We ran rev-vdW-DF2 on the band of the bend of CH bonded to two C and Mo (mixed with the in-plane vibration of H bonded to three Mo; the 2nd highest in wavenumber of 3 such; one mode per cell) at the reacting site after the step C5H5* → C5H4* + H* (earlier: Cp is adsorbed alone) on bare molybdenum (110) substrate (slab model with a cell area of 1.1 nm²) (remark: not checked against measurements; the product may have lower forms) and found that its integrated IR absorption intensity per cell, polarised along the surface normal is 0.0 km/mol.